monoclinic HfO2, complex formed by a H interstitial defect and a H interstitial defect, total magnetic moment 1 μB for q = +1 and 0 μB for q = 0, metastable configuration at q = 0 by HSE06 + one-dimensional multiphonon theory (remark: one charge is never the lowest (negative U); a lower electronic state was found; near or past the s-wave limit, so it only shows fast capture; such values missed their lab check badly, and real capture can be far faster) -> direct nonradiative multiphonon electron capture cross section at T = 300 K, initial charge state +1 4.4e-13 cm², direct nonradiative multiphonon electron capture cross section at T = 150 K, initial charge state +1 8.6e-13 cm², direct nonradiative multiphonon electron capture cross section at T = 450 K, initial charge state +1 3.1e-13 cm², electron capture coefficient Cn at 300 K by direct multiphonon capture, initial charge state +1 4.1e-06 cm³/s, activation energy of the electron capture cross-section near 300 K, charge state +1 -0.02 eV
baddeleyite (ZrO2), Os-for-Zr substitution, total magnetic moment 0 μB for q = -2 and 1 μB for q = -3, metastable configuration at q = -2 by r²SCAN + one-dimensional multiphonon theory with HSE06 coupling (remark: a lower electronic state was found; one charge is never the lowest (negative U); such values missed their lab check badly, and real capture can be far faster) -> direct nonradiative multiphonon electron capture cross section at T = 300 K, initial charge state -2 1.6e-19 cm²
diamond cubic Si, Se-vacancy complex, total spin moment of 1 μB in the +1 charge state and 2 μB in the 0 charge state by r²SCAN + one-dimensional multiphonon theory with HSE06 coupling (remark: the spin is unsure; the carrier changes its orbital on the way; from an extrapolated curve; such values missed their lab check badly, and real capture can be far faster) -> direct non-radiative multiphonon capture cross-section for holes at 300 K, defect initially in charge state 0 4.3e-15 cm²
4H-SiC, Cr-for-Si substitution, at the k site of Si, total magnetic moment 2 μ_B for q = 0 and 3 μ_B for q = -1 by DD-r²SCAN + one-dimensional multiphonon theory with HSE06 coupling (remark: from an extrapolated curve; such values missed their lab check badly, and real capture can be far faster) -> direct nonradiative multiphonon electron capture cross section at T = 300 K, initial charge state 0 1.2e-16 cm²
bixbyite In2O3 (space group Ia-3), Be-for-In substitution, 6-fold O-coordinated In site, mean distance 2.19 Å, total magnetic moment 1 μB for q = 0 and 0 μB for q = -1 by HISS + one-dimensional multiphonon theory with HSE06 coupling (remark: the same atoms are lower as another defect; the host also self-traps holes; from an extrapolated curve; near or past the s-wave limit, so it only shows fast capture; such values missed their lab check badly, and real capture can be far faster) -> direct non-radiative multiphonon capture cross-section for holes at 300 K, defect initially in charge state -1 5.3e-14 cm²
wurtzite GaN (space group P6_3mc), Ge-for-N substitution, total spin moment of 2 μB in the +3 charge state and 3 μB in the +2 charge state by DD-r²SCAN + one-dimensional multiphonon theory with HSE06 coupling (remark: one charge is never the lowest (negative U); the same atoms are lower as another defect; the spin is unsure; the carrier changes its orbital on the way; one vibration describes it poorly; from an extrapolated curve; the repulsion is overstated; such values missed their lab check badly, and real capture can be far faster) -> direct non-radiative multiphonon capture cross-section for holes at 300 K, defect initially in charge state +2 6.2e-22 cm²
InGaZnO4 (space group P2/m), Hg-for-Ga substitution, ordered-cation model, N↑ − N↓ equivalent to 0 μB at q = +1 and 1 μB at q = 0 by r²SCAN + one-dimensional multiphonon theory with HSE06 coupling (remark: a lower electronic state was found; one charge would lose its carrier to a band; such values missed their lab check badly, and real capture can be far faster) -> direct non-radiative multiphonon capture cross-section for holes at 300 K, defect initially in charge state 0 2.8e-20 cm²
beta-Ga2O3 (space group C2/m), N-for-O substitution, 3-coordinate O site, mean O–Ga bond length 1.87 Å, spin-only moments 1 μB (charge 0) and 0 μB (charge -1), charge -1 in a higher-lying local minimum by HISS + one-dimensional multiphonon theory with HSE06 coupling (remark: other routes probably dominate; such values missed their lab check badly, and real capture can be far faster) -> direct nonradiative multiphonon electron capture cross section at T = 300 K, initial charge state 0 2.4e-18 cm²